With DFT (r2SCAN), we obtain for ordered Hf0.25Ti0.75Pd3 (P4/mmm) a volume of 15 Å3/atom.